Q: What does PBEsol give for a (10-10)-oriented MgCd2S3 surface (space group P-3m1) (film 6.5 angstroms in thickness)?
A: The E_vac − E_CBM is 3.98 eV.

Q: What does HSE06 give for a (010)-oriented HgGeSe surface (space group P21/m) (film 9.9 angstroms in thickness)?
A: The E_vac − E_CBM is 4.07 eV.

Task: estimate the r2SCAN result for a (11-20)-oriented Al2BPAs2 surface (space group P3m1) (film 3.7 angstroms in thickness).
Answer: E_vac − E_CBM 4.24 eV

Task: estimate the HSEsol result for a (010) film of Ca2MnO4 (about 14 Å thick (on the ordered crystal's own axes)).
Answer: E_vac − E_CBM 2.82 eV

Task: estimate the HSE12s result for the (100) surface of RbKSc2As2O (space group I4mm) (4.3 Å film).
Answer: E_vac − E_CBM 1.37 eV

Q: What does r2SCAN give for an isolated sheet of Ta2W2MoS10?
A: The E_vac − E_CBM is 5.66 eV.

Task: estimate the r2SCAN result for a (101)-oriented Gd2O2Te surface (space group I4/mmm) (film 11.2 angstroms in thickness).
Answer: E_vac − E_CBM 1.20 eV

Task: estimate the vdW-DF result for a (100)-oriented VNbO4 surface (space group P-421m) (film 7.0 angstroms in thickness).
Answer: E_vac − E_CBM 4.94 eV

Task: estimate the LDA result for the (10-10) surface of wurtzite BP (space group P63mc) (16.5 Å film).
Answer: E_vac − E_CBM 4.71 eV

Task: estimate the rVV10 result for an isolated sheet of InGeTe3 (space group P-31m) (4-layer slab).
Answer: E_vac − E_CBM 5.09 eV

Q: What does r2SCAN give for a (11-20)-oriented KRhF6 surface (space group R-3) (film 3.7 angstroms in thickness)?
A: The E_vac − E_CBM is 7.65 eV.

Task: estimate the HSE06 result for a (11-20)-oriented Ga2BP3 surface (space group P3m1) (film 3.6 angstroms in thickness).
Answer: E_vac − E_CBM 3.65 eV

Q: What does LDA give for a (100)-oriented Cd4ZnS4Te surface (space group I-4m2) (film 8.3 angstroms in thickness)?
A: The E_vac − E_CBM is 4.40 eV.

Q: What does SOGGA give for a (100)-oriented RbNa2H3 surface (space group Immm) (film 7.6 angstroms in thickness)?
A: The E_vac − E_CBM is 1.08 eV.

Q: What does LDA give for a (010)-oriented Ga2AlP3 surface (space group Cc) (film 5.8 angstroms in thickness)?
A: The E_vac − E_CBM is 5.14 eV.

Task: estimate the mBEEF result for a (11-20)-oriented Cs2SnHgBr6 surface (space group R-3) (film 12.0 angstroms in thickness).
Answer: E_vac − E_CBM 4.70 eV